We ran HSE06 on the (001) surface of CaCuO2 (P4/mmm) (ending in half a plane of CuO2 over Ca, from the bulk band edges) and found that its ionisation energy is 6.54 eV.
When the (021) surface of MnSc2TeO8 (Cmmm) (ending in half a plane of TeO2 over O) is calculated with r2SCAN+U, the occupied surface-state energy referenced to the valence band top is 0.29 eV, the surface LUMO depth below the bulk conduction band minimum is 0.23 eV and the azimuthally averaged tensile surface stress is -0.6 N/m.
We ran HSE06 on a copper interstitial in α-aluminum(III) oxide (R-3c) (remark: the host may rearrange around Cu_i(-1); shallow levels aren't counted) and found that its lower limit of the stable charge-state range is -1 e.
When the (0001) surface of SbSiTe3 (R-3) (ending in 3 Te over Si, from the bulk band edges) is calculated with r2SCAN+rVV10, the electron affinity χ is 4.01 eV.
When a lithium interstitial neighboring a substitutional sulfur impurity at the oxygen site in m-hafnium(IV) oxide is calculated with PBE0 (remark: a level of S_O–Li_i may be missing), the E$_b$ for (S$_{\mathrm{O}}$-Li$_{\mathrm{i}}$)$^{3+}$ formed from S$_{\mathrm{O}}^{2+}$ + Li$_{\mathrm{i}}^{+}$ (energy released on pairing) is -0.24 eV and the E$_b$ for (S$_{\mathrm{O}}$-Li$_{\mathrm{i}}$)$^{+}$ formed from S$_{\mathrm{O}}^{0}$ + Li$_{\mathrm{i}}^{+}$ (energy released on pairing) is 0.08 eV.
We ran r2SCAN on the (101) surface of La2Mn2O3Se2 (I4/mmm) (ending in half a plane of MnO over La) and found that its sphere-integrated magnetisation of the outermost manganese atoms is 3.91 μB.
When a neutral K vacancy in K3Dy2YTe6 (C2/m) (site 4g at 0 0.33 0, K-rich) is calculated with r2SCAN+rVV10, the defect formation energy is 3.10 eV.
When a hydrogen interstitial neighboring a substitutional nitrogen impurity at the oxygen site in anatase (titanium(IV) oxide) is calculated with HSE06 (remark: N_O–H_i(+6) may not be converged), the (6+/0) level relative to the valence band maximum is 2.00 eV and the (6+/0) level's depth below the conduction band minimum is 1.65 eV.
We ran r2SCAN with HSE06 band edges on a hydrogen interstitial in Sc$_2$(SeO$_3$)$_2$(SeO$_4$) (P2$_1$/c) (at the chemical potentials of the host's decomposition phases) and found that its formation energy in the +1 charge state with the Fermi level at the valence band maximum is -1.59 eV, its formation energy in the 0 charge state with the Fermi level at the valence band maximum is 2.13 eV and its formation energy in the -1 charge state with the Fermi level at the valence band maximum is 4.64 eV.
We ran r2SCAN with HSE06 band edges on F on O's site in AgMgVO4 (Pnma) (site 4c at 0.38 0.25 0.71) and found that its ZPL energy for hole capture by the 0 charge state is 2.62 eV, its relaxation energy E$_{rel}$ (hole capture, initial charge 0) is 0.76 eV, its mean phonon energy ħω for hole capture at q = 0 is 75 meV, its Huang–Rhys factor S (lower bound, hole capture, q = 0) is 10.1, its classical nonradiative hole-trapping barrier (defect charge 0 before capture) is 1.15 eV and its luminescence band maximum for radiative capture of a hole by the defect with charge 0 is 1.87 eV.
We ran r2SCAN+rVV10 with HSE06 band edges on Al on Mg's site in MgHg2S3 (Imm2) (in the growth that favours it most) and found that its formation energy in the +1 charge state with the Fermi level at the valence band maximum is -1.31 eV and its formation energy in the 0 charge state with the Fermi level at the valence band maximum is 0.22 eV.
When a random alloy of Mg0.75Cr0.25O (Fm-3m) is calculated with r2SCAN (remark: The cell didn't keep the structure that is given, since it was strained by 5%, so its values are those of a distorted form), the ΔE$_{mix}$ is 22.9 meV per atom, the interaction parameter Ω is 0.244 eV per shared site, the spin magnetisation per atom is 0.00 μB per atom, the density ρ is 4.05 g cm⁻³ and the volume in excess of the Vegard's law prediction is 2.1 %.
We ran HSE06 on a substitutional phosphorus impurity at the carbon site neighboring a substitutional oxygen impurity at the carbon site in 4H-carborundum (P6$_3$mc) and found that its E$_b$ for Fermi level at the valence band maximum (energy released on pairing) is -0.83 eV, its E$_b$ for Fermi level in the middle of the gap (energy released on pairing) is -0.21 eV, its E$_b$ for Fermi level at the conduction band minimum (energy released on pairing) is 1.10 eV and its E$_b$ for neutral pair from neutral constituents (energy released on pairing) is 1.10 eV.
We ran r2SCAN with HSE06 band edges on a missing oxygen atom in distrontium zinc disilicate (P-42$_1$m) (at (0.36, 0.86, 0.74) on a 4e lattice site) (remark: further charges may be stable) and found that its (2+/+) level relative to the valence band maximum is 2.74 eV, its (2+/+) level's depth below the conduction band minimum is 3.07 eV, its (+/0) level relative to the valence band maximum is 2.77 eV and its (+/0) level's depth below the conduction band minimum is 3.04 eV.
When the (001) surface of Sr3Al2P4 (C2/c) (ending in half a plane of Sr over AlP, from the bulk band edges) is calculated with r2SCAN, the electron affinity χ is 2.04 eV.
When a substitutional aluminum impurity at the zinc site in cubic zinc telluride is calculated with r2SCAN+rVV10 with HSE06 band edges, the (+/-) level relative to the valence band maximum is 2.20 eV and the (+/-) level's depth below the conduction band minimum is 0.12 eV.